Simulation summary

compound & space group & case & theory & result \\
\hline
Pd$_2$AuCu & P4/mmm, no. 123 & - & rev-vdW-DF2 & density of states within about 0.2 eV of the Fermi level 0.805 states/eV per atom; mean Fermi velocity 3.931 10⁵ m/s \\
ZrVAg & P4/nmm, no. 129 & at 7.5 GPa & PBEsol & density of states within about 0.2 eV of the Fermi level 0.753 states/eV per atom \\